First-principles data

When bismuth at the zirconium position (BiZr) in HfZrO₄ (hafnium zirconate) (P4̄m2) (1 in 4) is calculated with revPBE, the M_tot per cell is 1 μ_B and the max. atomic spin moment ms is 0.167 μ_B.

When Zr substituting for In in rock-salt InN (Fm-3m) (1 in 16) is calculated with PBE, the ΔE_sub is -3.74 eV.

When the (110) surface of CsCl-type CsBr (Pm-3m) (12.0 Å film) is calculated with HSE06@PBE, the electron affinity is 1.01 eV.

We ran PBE0@PBE on silver at the zinc position (AgZn) in BeZnO₂ (I4̄2d) (1 in 10) and found that its calculated largest energy gap near the Fermi level is 2.354 eV, its calculated energy gap between occupied and unoccupied states is 2.074 eV, its M_tot per cell is 1 μ_B and its max. atomic spin moment ms is 0.329 μ_B.